Calculated properties

Task: estimate the DFT-r2SCAN result for Zr2Ta5 in I4/mmm (on the lattice of Ti2Ta5).
Answer: avg. NN distance rNN 2.818 Å and ⟨d⟩ from the Zr site to its 14 NNs 3.110 Å

Q: What does DFT-HSE06 give for K2NiF4-type Ca2GeO4 in I4/mmm (+1% uniaxial strain along [110])?
A: The calculated energy gap is 5.0 eV.

Q: What does PBEsol+SOC give for Sr2IrPtSi2 in P-4m2, #115?
A: The average DOS within approximately ±0.2 eV of the Fermi level is 0.343 states/eV per atom.

Q: What does optPBE-vdW give for Ca2Cu2AsSb in Ama2, #40 (remark: doubtful: it includes the strain energy of another functional's geometry)?
A: The enthalpy of formation is -0.8 eV/atom.

Q: What does DFT-r2SCAN give for MgCdSc3Ag in I4/mmm (+2% biaxial strain in the (110) plane)?
A: The (110) out-of-plane strain is -1.887 %.

Task: estimate the DFT-r2SCAN result for Lu3FeO6 in Cmc21, #36.
Answer: ρ_calc 8.902 g/cm³, avg. NN distance rNN 2.030 Å, unit-cell parameter a 8.685 Å, b-axis length 10.86 Å, c-axis length 5.354 Å and ⟨d⟩ from the Lu site to its 7 NNs 2.303 Å

Q: What does GFN1-xTB (tight binding) give for NbS2 in P-6m2, #187 (at 4 GPa) (remark: doubtful: it relaxed to a cell whose proportions differ from the given one's by over 8%)?
A: The volume is 16 Å³/atom.

Q: What does EAM (force field) give for FeCo8 in I4/mmm, #139?
A: The volume is 11 Å³/atom.

Task: estimate the PBEsol+SOC result for Rb3OsS4 in I4/mmm, #139.
Answer: total magnetic moment per atom 0.0 μB per atom

Task: estimate the DFT-PBEsol result for Ru6Pd5Ni in Immm, #71.
Answer: volume 14 Å³/atom

Task: estimate the DFT-PBEsol result for CoNiSe3 in R-3.
Answer: enthalpy of formation -0.3 eV/atom

Q: What does LDA+U give for MnGeBr4 in C2/m, #12?
A: The maximum site-projected spin moment is 4.566 μ_B.